When a V_O–2H complex near the Al2O3/As-terminated GaAs(001) interface (1.8 Å into the amorphous Al2O3 from interface 1, the upper As-terminated (001) face of GaAs against Al2O3) is calculated with HISS (remark: one site in one model; one charge is only metastable; the passivant doesn't stay bonded at the defect; its depth differs with its charge; the same calculation in HSE06 missed its lab check), the (+2/0) charge transition level above the VBM of GaAs is -1.26 eV and the (+1/0) charge transition level above the VBM of GaAs is -3.17 eV.
We ran HISS on V_Ga near the HfO2/GaAs(110) interface (1.1 Å into the GaAs from interface 2, the lower (110) face of GaAs against HfO2, at a site bonded to 3 As + 1 O) (remark: one site in one model; the defect moves or rebonds away from this site; the same calculation in HSE06 missed its lab check) and found that its (0/-1) charge transition level above the VBM of GaAs is 0.27 eV.